MgRhB (P6$_{2}$22, hexagonal) / DFT-r2SCAN / ΔE$_{f}$: -0.50 eV atom⁻¹